At the rev-vdW-DF2 level, ordered Sc0.5In0.5N (Pmma) shows a formation energy per atom of -0.91 eV atom⁻¹.
At the PBEsol level, Y2Ir6B (Fm-3m) shows a formation energy per atom of -0.63 eV atom⁻¹.
According to HSE06, InAgZn (P-6m2) has a formation energy per atom of 0.06 eV atom⁻¹.
At the LDA level, ordered Mg0.75Zn0.25Se (P-43m) shows a formation energy per atom of -1.08 eV atom⁻¹.
According to r2SCAN, In4SnS3 (I4/mmm) has a formation energy per atom of -0.44 eV atom⁻¹.
According to HSE06, LiTlCl2 (Cmcm) has a formation energy per atom of -1.51 eV atom⁻¹.
At the AM05 level, WNb2Si2 (P4/mbm) shows a formation energy per atom of -0.57 eV atom⁻¹.
According to SCAN, Cd3S2Se (Imm2) (remark: doubtful: it includes the strain energy of another functional's geometry) has a formation energy per atom of -0.74 eV atom⁻¹.
According to MACE-MPA-0 (machine-learned potential), ordered Hf0.5Ti0.5W3 (Cmmm) has a formation energy per atom of 0.01 eV atom⁻¹.
At the HSE06 level, ordered In0.5Al0.5SbP1.5As0.5 (Amm2) (remark: doubtful: it includes the strain energy of another functional's geometry) shows a formation energy per atom of 0.12 eV atom⁻¹.
At the vdW-DF level, ordered K0.5Na0.5AuSe (Amm2) shows a formation energy per atom of -0.72 eV atom⁻¹.
At the PET-OMat-S (machine-learned potential) level, TaFeAuAl (F-43m) (remark: not the ground state) shows a formation energy per atom of -0.09 eV atom⁻¹.
According to HSE06, ordered BeMgSe0.5Te1.5 (P-4m2) has a formation energy per atom of -0.76 eV atom⁻¹.
According to PBEsol, ordered Ga0.5Al0.5As0.5Sb0.5 (P3m1) has a formation energy per atom of -0.21 eV atom⁻¹.
At the PBEsol level, CuAgZnIn (F-43m) shows a formation energy per atom of 0.05 eV atom⁻¹.
In experiments on SeO2 (P42/mbc), the formation enthalpy is -230 kJ/mol (298 K). According to r2SCAN+D3(BJ), SeO2 (Aea2) has a formation energy per atom of -0.57 eV atom⁻¹.